According to r2SCAN, an isolated Mg impurity in B82-AlZr2 (P63/mmc) (remark: it replaces Zr; with a chemical potential of -0.03 eV for the replaced atom) has a heat of solution ΔH_sol from the pure element of 0.24 eV.
According to r2SCAN, ThCr2Si2-type As2Rh2Sr(001) (half a layer of Sr termination above As) has an E_surf of 0.7 J/m^2.
According to r2SCAN, a neutral Ca vacancy in K2NiF4-type Ca2SiO4 (I4/mmm) (Ca-rich) has a formation energy E_f of 9.1 eV.
According to HSE06, Mg on La's site in BaLa2PdO5 (P4/mbm) (remark: further charges may be stable) has a (0/-1) acceptor level above the valence band of 0.44 eV and a (0/-1) acceptor level below the conduction band of 3.83 eV.
According to r2SCAN with HSE06 band edges, an oxygen-site vacancy in B2CaLi4O6 (Pnnm) (site 4g at 0.07 0.65 0, in the growth that favours it most) (remark: further charges may be stable) has a charge-state +2 formation energy (E_F at the VB maximum) of -4.84 eV, a charge-state +1 formation energy (E_F at the VB maximum) of -1.82 eV and a charge-state 0 formation energy (E_F at the VB maximum) of 1.55 eV.
According to HSE06, Hf2NiRuSb2(101) (I-42d) (half a layer of HfSb termination above Ru, HfSb and Ni, from the bulk band edges) has an ionization potential of 4.2 eV.
According to r2SCAN, a lanthanum-for-hafnium substitution neighboring a silicon-for-hafnium substitution in polar orthorhombic hafnium oxide (Pca21) has a metastable (-1/-2) double acceptor level above the valence band of 4.57 eV.
At the r2SCAN level, Ga3Pd5(010) (Pbam) (half a layer of PdGa termination above Pd) shows a work function φ of 4.6 eV.
At the HSE06 level, an aluminum-for-hafnium substitution neighboring a carbon-for-oxygen substitution in ordered Hf0.5Zr0.5O2 (Pc) (an ordered alloy) (remark: the host may rearrange around C_O(+4)) shows a complex binding energy for Al(Hf)′ + C(O)•••• → (Al(Hf)-C(O))••• (energy cost of separating the pair) of 2.82 eV.
According to r2SCAN with HSE06 band edges, Ba vacancy in cubic BaSnO3 (Pm-3m) has an unpaired-spin count for q = -1 of 1 and an unpaired-spin count for q = -2 of 0.00.
According to r2SCAN with HSE06 band edges, Cr on In's site in In6WO12 (R-3) has a (+3/+2) triple donor level above the valence band of 1.49 eV, a (+3/+2) triple donor level below the conduction band of 2.21 eV, a (+2/+1) double donor level above the valence band of 1.83 eV, a (+2/+1) double donor level below the conduction band of 1.87 eV, a (+1/0) donor level above the valence band of 2.10 eV and a (+1/0) donor level below the conduction band of 1.60 eV.
At the r2SCAN with HSE06 band edges level, a bromine-site vacancy in BrMoNdO4 (P-1) (site 2i at 0.24 0.03 0.48, in the growth that favours it most) (remark: further charges may be stable) shows a charge-state +1 formation energy (E_F at the VB maximum) of -1.31 eV and a charge-state 0 formation energy (E_F at the VB maximum) of 0.64 eV.
According to r2SCAN+rVV10 with HSE06 band edges, a barium-on-indium antisite defect in BaIn2Se4 (Fddd) (site 32h at 0.09 0.3 0.25, in the growth that favours it most) (remark: further charges may be stable) has a charge-state 0 formation energy (E_F at the VB maximum) of 2.10 eV and a charge-state -1 formation energy (E_F at the VB maximum) of 3.13 eV.
According to DD-RSH-CAM, a magnesium-for-antimony substitution in antimony trisulfide (P-1) (site 2i at 0.39 0.37 0.83) has a (+1/-1) transition level above the valence band of 1.10 eV and a (+1/-1) transition level below the conduction band of 1.63 eV.
At the r2SCAN level, the (100) face of barium monoferrite (BaFe2S4) (I4/m) (S termination above S and BaFe2) shows a Δz of surface S (positive away from the slab center) of 0.05 angstrom.
According to r2SCAN, Heusler MnRh2Sn(100) (half a layer of MnSn termination above 2 Rh) has a Δz of surface Mn (positive away from the slab center) of -0.15 angstrom and a Δz of surface Sn (positive away from the slab center) of -0.13 angstrom.
At the r2SCAN+rVV10 level, BO3Sb (Cc) shows a vertical distance between the top and bottom atoms of a layer of 1.04 angstrom, a bulk interlayer spacing of 3.18 angstrom and a d_min (interlayer, atom to atom) of 2.94 angstrom.
According to r2SCAN+rVV10 with HSE06 band edges, Ge on As's site in CsAsSe2 (Pbca) has an unpaired-spin count for q = +1 of 0.00, an unpaired-spin count for q = 0 of 1 and an unpaired-spin count for q = -1 of 0.00.
According to r2SCAN, cubic Laves phase Mg2Th(110) (Mg termination above ThMg and, on the other side, ThMg termination above Mg) has a mean surface excess energy per unit area of 1.08 J/m^2 and a directionally averaged mean tensile surface stress f of 0.6 N/m.
According to r2SCAN, D023-Ga3Zr(101) (half a layer of Ga termination above Ga, Ga and Zr) has an azimuthally averaged tensile surface stress of 1.5 N/m.
According to HSE06, an aluminum-on-calcium antisite defect in Al2Ca3P4 (C2/c) (site 4e at 0 0.1 0.25) has a (+1/0) donor level above the valence band of 1.31 eV, a (+1/0) donor level below the conduction band of 0.62 eV, a (0/-1) acceptor level above the valence band of 1.54 eV and a (0/-1) acceptor level below the conduction band of 0.39 eV.
At the HSE06 level, Br6SnZr (C2/m) shows a calculated electronic band gap of a single layer of 2.62 eV.
According to r2SCAN with HSE06 band edges, a mercury-site vacancy in Cu2HgIn2S5 (Cm) (remark: further charges may be stable) has a (-1/-2) double acceptor level above the valence band of 0.70 eV and a (-1/-2) double acceptor level below the conduction band of 0.04 eV.
At the r2SCAN level, an isolated Pd impurity in chromium aluminum carbide MAX phase (remark: it replaces Al) shows an enthalpy of solution at saturation of 1.20 eV and a solute misfit volume of 1.8 Å³ per solute atom.
According to r2SCAN with HSE06 band edges, Sm on Th's site in ThOSe (P4/nmm) (remark: 4f levels left out) has a (0/-1) acceptor level above the valence band of 0.01 eV and a (0/-1) acceptor level below the conduction band of 1.60 eV.
At the r2SCAN level, Ge3Zr5(0001) (P63/mcm) (half a layer of Zr termination above Zr3Ge3) shows an E_surf of 1.8 J/m^2.
At the r2SCAN level, the (211) surface of Sr6Al7O16 (I-43d) (ending in O over O and Sr) shows a work function φ of 2.5 eV.
According to r2SCAN, a neutral sulfur-site vacancy in BaNiS2 (P4/nmm) (site 2a at 0.75 0.25 0, S-rich) has an E_f (unrelaxed) of 2.23 eV and a net moment change of 0.0 μ_B.
At the r2SCAN level, AmPd2Pt3 (P6/mmm) shows an average volume per atom of 18 Å³ per atom.
At the r2SCAN level, B4Nb2Ta(011) (Immm) (Nb termination above B) shows a work function φ of 3.5 eV.
According to r2SCAN with HSE06 band edges, a phosphorus-site vacancy in P4RuSi4 (P1) (site 1a at 0.16 0.02 0.32) has a (+1/0) donor level above the valence band of 1.09 eV, a (+1/0) donor level below the conduction band of 1.15 eV, a (0/-1) acceptor level above the valence band of 1.28 eV, a (0/-1) acceptor level below the conduction band of 0.96 eV, a (-1/-2) double acceptor level above the valence band of 1.86 eV and a (-1/-2) double acceptor level below the conduction band of 0.38 eV.
At the r2SCAN with HSE06 band edges level, interstitial oxygen in O9P2Te2 (Cc) shows an unpaired-spin count for q = +1 of 1, an unpaired-spin count for q = 0 of 0.00 and an unpaired-spin count for q = -2 of 0.00.